Computed values

## a-SiO₂ (4.1 OH/nm²), band of the O-H stretch of hydrogen-bonded OH bonded to Mo and Si (one mode per cell) at the reacting site before the step O-H* + O-MoOCl3* → (O)2MoOCl2* + HCl (earlier: MoOCl4 binds at O-H and loses Cl as HCl), 1.5 nm² cell
rev-vdW-DF2 results
remark: one small patch, and a learned potential made the glass
average length of the stretching bonds: 0.990 Å